{"compound": "ferroelectric t-PbZr0.5Ti0.5O3(001) (P4mm) between (001)-oriented chromium plates with no voltage across them", "system": "17 cation planes thick, ending in PbO, ordered alloy, bcc Cr strained to fit the film, abrupt single-domain model, planes counted from the interface that the polarization points away from", "method": "r2SCAN+rVV10", "remark": "not checked against measurements", "N(EF) in cation plane 7 [per eV per cation]": 0.00049, "N(EF) in cation plane 8 [per eV per cation]": 0.00019, "N(EF) in cation plane 9 [per eV per cation]": 9.3e-05, "N(EF) in cation plane 10 [per eV per cation]": 7.9e-05, "N(EF) in cation plane 11 [per eV per cation]": 7.3e-05, "N(EF) in cation plane 12 [per eV per cation]": 9.8e-05}
{"compound": "a shorted capacitor of wurtzite Al0.75Y0.25N (0001) between Mo(110) electrodes", "system": "8 cation planes thick, ordered alloy with zigzag chains of the rarer cation, bcc Mo strained to fit the film, single domain, planes counted from the interface that the polarization points away from", "method": "r2SCAN+rVV10", "remark": "not checked against measurements; the electrode is strained by up to 5.1%; an interface reacted", "N(EF) in cation plane 7 [per eV per cation]": 0.023, "N(EF) in cation plane 8 [per eV per cation]": 0.086}
{"compound": "a shorted capacitor of polar (Pca21) ZrO2 (001) between Ti-ended TiN(111) electrodes", "system": "8 cation planes thick, rock-salt TiN strained to fit the film, abrupt single-domain model, polarization counted from cubic fluorite, with 1/2 O added for each outermost cation at its top interface, polarized away from the top interface, planes counted from the interface that the polarization points away from", "method": "r2SCAN+rVV10", "remark": "not checked against measurements", "N(EF) in cation plane 7 [per eV per cation]": 0.15, "N(EF) in cation plane 8 [per eV per cation]": 0.36}
{"compound": "a shorted capacitor of polar (Pca21) Hf0.5Zr0.5O2 (001) between O-ended RuO2(100) electrodes", "system": "8 cation planes thick, ordered alloy, rutile RuO2 strained to fit the film, abrupt single-domain model, polarization counted from cubic fluorite, polarized from bottom to top, with one O moved from the film's outermost layer into the electrode at the top interface, one per 79 Å², neutral cell, planes counted from the interface that the polarization points away from", "method": "r2SCAN+rVV10", "remark": "not checked against measurements; the film became distorted at an interface", "N(EF) in cation plane 7 [per eV per cation]": 0.0022, "N(EF) in cation plane 8 [per eV per cation]": 0.043}